First-principles data

formula  symmetry  system  functional  result
Fe3Si  Fm-3m  -  r²SCAN  plasma frequency anisotropy ω_p,mid/ω_p,max along the principal axes 1; solar absorption efficiency of a flat surface 40 %; T_vis (daylight, 200 nm thick film) 0.00 %; LSPR quality factor −ε′/ε″ (λ = 555 nm) 0.28; R at 555 nm 63 %; reflectance difference between polarizations at 555 nm 0 points
Ti3IrO  Cmcm  element: O  r²SCAN  average O 1s screening shift 0.57 eV
Ti2GeO5  Pmmn  -  HSE06  calculated direct band gap 3.70 eV; density 4.16 g/cc; ΔE vs. competing phases 223 meV atom⁻¹
Mn2GaGe  P21  (10-2) surface  r²SCAN  electron work function 4.33 eV